Calculated properties

HfAsP in P4/nmm, Sc$_\text{Hf}$ center, substituted fraction x = 1/8
functional: SCAN+rVV10
remark: doubtful: it includes the strain energy of another functional's geometry
ΔE$_{sub}$: -0.10 eV

Y4TaN5 in I4, O substituting for N (6-fold site), 1 in 20
functional: HSE06
ΔE$_{sub}$: -2.13 eV

Pd$_{13}$Ag$_{3}$ in Amm2, Au$_\text{Pd}$ center (site 5 of 7), substituted fraction x = 1/26
functional: SevenNet-0 (machine-learned potential)
ΔE$_{sub}$: -0.23 eV

chalcopyrite AgAlSe2 in I-42d, P substituting for Al, 1 in 8
functional: HSE06
remark: doubtful: it includes the strain energy of another functional's geometry
ΔE$_{sub}$: 4.16 eV

Zn7Se2Te5 in Cm, Cl substituting for Te (site 5 of 5), 1 in 15
functional: LDA
remark: doubtful: it includes the strain energy of another functional's geometry
ΔE$_{sub}$: 0.54 eV

ordered SnS$_{0.25}$Se$_{1.75}$, Sb$_\text{Se}$ center (site 7 of 7) in a sheet, substituted fraction x = 1/21
functional: SCAN+rVV10
remark: doubtful: it includes the strain energy of another functional's geometry
ΔE$_{sub}$: 1.85 eV

SnHg$_{3}$S$_{4}$ in I$\bar{4}$2m, Cu$_\text{Sn}$ center, substituted fraction x = 1/4
functional: HSE06
remark: doubtful: it includes the strain energy of another functional's geometry
ΔE$_{sub}$: -0.63 eV

Ta7Mo in P-1, V substituting for Ta (next to 4 Mo and 4 Ta), 1 in 28
functional: HSE06
ΔE$_{sub}$: 0.46 eV

LaRhSi in P2$_{1}$3, Ge$_\text{Si}$ center, substituted fraction x = 1/8
functional: HSE06
remark: doubtful: it includes the strain energy of another functional's geometry
ΔE$_{sub}$: 0.25 eV

Sn$_{5}$O$_{6}$ in P2$_{1}$/c, Se$_\text{O}$ center (site 2 of 3), substituted fraction x = 1/24
functional: rVV10
ΔE$_{sub}$: 3.19 eV

MgSn$_{3}$ in I4/mmm, Bi$_\text{Sn}$ center (site 2 of 2), substituted fraction x = 1/24
functional: BEEF-vdW
remark: doubtful: it includes the strain energy of another functional's geometry
ΔE$_{sub}$: 0.16 eV

K$_{2}$LiGaAs$_{2}$ in Cmce, Zn$_\text{Ga}$ center, substituted fraction x = 1/4
functional: r2SCAN
ΔE$_{sub}$: 0.82 eV

TiNbMoGa in P4mm, Pb substituting for Ga, 1 in 8
functional: r2SCAN
ΔE$_{sub}$: 1.57 eV

RbTlCdSe$_{2}$ in C2/m, As$_\text{Se}$ center (3-fold site), substituted fraction x = 1/12
functional: r2SCAN
ΔE$_{sub}$: 2.07 eV

B4 MgSe, Te$_\text{Se}$ center, substituted fraction x = 1/18
functional: MACE-MPA-0 (machine-learned potential)
ΔE$_{sub}$: 0.84 eV

ordered Mg$_{0.5}$Zn$_{0.5}$Al$_{2}$O$_{4}$ in R3m, F$_\text{O}$ center (next to 2 Al, 1 Mg and 1 Zn), substituted fraction x = 1/16
functional: HSE06
remark: doubtful: it includes the strain energy of another functional's geometry
ΔE$_{sub}$: 2.66 eV

chalcopyrite ZnSnAs$_{2}$ in I$\bar{4}$2d, Pb$_\text{Zn}$ center, substituted fraction x = 1/8
functional: SevenNet-l3i5 (machine-learned potential)
ΔE$_{sub}$: 0.89 eV

EuBrI in Pnma, S$_\text{Br}$ center, substituted fraction x = 1/8
functional: PBEsol
ΔE$_{sub}$: 0.47 eV

CaF2-type PtAl$_{2}$, Li$_\text{Pt}$ center, substituted fraction x = 1/16
functional: LDA
remark: doubtful: it includes the strain energy of another functional's geometry
ΔE$_{sub}$: 3.33 eV

Ca$_{4}$Cu$_{3}$Al in Pmm2, Ag$_\text{Cu}$ center (site 1 of 3), substituted fraction x = 1/12
functional: r2SCAN
ΔE$_{sub}$: -0.37 eV

wolframite-type MgMoO$_{4}$, Pb$_\text{Mg}$ center, substituted fraction x = 1/4
functional: r2SCAN
ΔE$_{sub}$: 4.64 eV

A15 Mo$_{3}$Ir, Sn$_\text{Ir}$ center, substituted fraction x = 1/8
functional: MACE-MPA-0 (machine-learned potential)
ΔE$_{sub}$: 0.99 eV

cubic ZrV$_{2}$O$_{7}$ in Pa$\bar{3}$, Pt$_\text{Zr}$ center, substituted fraction x = 1/4
functional: r2SCAN+D3(BJ)
ΔE$_{sub}$: 10.30 eV

Cu3K2RbAs2 in R-3m, No. 166, Sn at the As position, site fraction 1/8
functional: PET-OMat-S (machine-learned potential)
ΔE$_{sub}$: 1.65 eV

BaSrHgSn in F$\bar{4}$3m, Si$_\text{Sn}$ center, substituted fraction x = 1/8
functional: PBEsol
ΔE$_{sub}$: 0.95 eV

α-As$_{2}$Te$_{3}$, Ag$_\text{As}$ center (6-fold site), substituted fraction x = 1/12
functional: HSE06+D3(BJ)
remark: doubtful: it includes the strain energy of another functional's geometry
ΔE$_{sub}$: 0.77 eV

Ga$_{3}$Al$_{3}$PSb$_{5}$ in Pmm2, Te$_\text{Sb}$ center (site 4 of 5), substituted fraction x = 1/10
functional: PBEsol
remark: doubtful
ΔE$_{sub}$: 0.20 eV

InGaAlSb$_{3}$ in P3m1, Pb$_\text{In}$ center (site 1 of 2), substituted fraction x = 1/6
functional: optB88-vdW
remark: doubtful: it includes the strain energy of another functional's geometry
ΔE$_{sub}$: 0.80 eV

Y2IrNi in Fm-3m, Zr substituting for Y, 1 in 16
functional: r2SCAN+rVV10+SOC
remark: doubtful: it includes the strain energy of another functional's geometry
ΔE$_{sub}$: -0.07 eV

ordered Hg$_{0.25}$Zn$_{0.75}$S$_{0.625}$Se$_{0.375}$ in R3m, Te$_\text{Se}$ center (site 1 of 3), substituted fraction x = 1/9
functional: vdW-DF-C09
remark: doubtful: it includes the strain energy of another functional's geometry
ΔE$_{sub}$: 0.93 eV

ordered Ta$_{0.5}$Nb$_{0.5}$SiP in P4mm, S$_\text{P}$ center (next to 4 Nb, 4 P and 1 Ta), substituted fraction x = 1/16
functional: PET-MAD-S 1.6 (machine-learned potential)
ΔE$_{sub}$: -0.23 eV

Ta2VO6 in P42/mnm, Si substituting for O (site 1 of 2), 1 in 24
functional: PBEsol
remark: not the ground state
ΔE$_{sub}$: 7.81 eV